[LDA] Ca3PdAl3Ge2 (space group P-62m): cell volume per atom = 19 Å³/atom
[HSE06] CaTi2O4-type magnesium aluminate, carbon on the oxygen site (CO) (next to 3 Al), 6.25% C (remark: doubtful: two programs disagree under PBEsol): max. atomic spin moment ms = 1.048 Bohr magnetons
[r2SCAN+SOC] Rh3V2(110) surface (space group Immm), 6.5 Å film: density of electronic states g(E) within roughly 0.2 eV on either side of the Fermi level = 0.855 states/eV per atom
[r2SCAN] K2RbP(110) surface (space group Fm-3m), 11.2 Å film: VBM depth below vacuum = 2.4 eV
[r2SCAN] Zn2AgLa(110) surface (space group Fm-3m), 4.8 Å film: density of electronic states g(E) within roughly 0.2 eV on either side of the Fermi level = 0.550 states/eV per atom
[WC] Cu2V (space group I4/mmm) (remark: doubtful: it includes the strain energy of another functional's geometry): enthalpy of formation = 0.1 eV atom⁻¹
[r2SCAN-L] Ru3GeSi2(110) surface (space group P4/mmm), 8.3 Å film (remark: doubtful: it includes the strain energy of another functional's geometry): surface formation energy = 1.3 J m⁻²
[r2SCAN] Fe4CoGe2 (space group R-3m): density of electronic states g(E) within roughly 0.4 eV on either side of the Fermi level = 0.566 states/eV per atom, spin polarization P close to the Fermi level = -35.49 %, max. atomic spin moment ms = 2.760 Bohr magnetons
[PBEsol] RuV3 (space group Cmcm), tantalum on the vanadium site (Ta_{V}) (site 1 of 2), 8.33% Ta: density of electronic states g(E) within roughly 0.4 eV on either side of the Fermi level = 0.691 states/eV per atom
[HSE06] InCoTi2(100) surface (space group C2/m), 12.3 Å film (remark: doubtful: it includes the strain energy of another functional's geometry): surface formation energy = 1.7 J m⁻²
[r2SCAN+SOC] Zr3AlN2 (space group P63/mmc), Sn substituting for Zr (6-fold site), 1 in 24 (remark: doubtful: it includes the strain energy of another functional's geometry): energy of substitution = 7.4 eV
[PBEsol] ZnRb2Te2 (space group Ibam), phosphorus on the tellurium site (PTe), 1 in 12: total spin magnetic moment of the cell = 1 Bohr magnetons, max. atomic spin moment ms = 0.384 Bohr magnetons
[PBEsol] Pd2Au3CuSn6 (space group C2/m): bulk modulus = 100 GPa
[r2SCAN] GaIn2ScO6 (space group Cm): lattice parameter a = 11.57 angstrom, b lattice parameter = 3.196 angstrom, unit-cell edge length c = 6.875 angstrom
[EAM (force field)] Ag4Au4Pt(110) surface (space group I4/mmm), 12.1 Å film: surface formation energy = 1.1 J m⁻²
[LDA] Pd5Se(010) surface (space group C2/m), 4.3 Å film: density of electronic states g(E) within roughly 0.2 eV on either side of the Fermi level = 0.964 states/eV per atom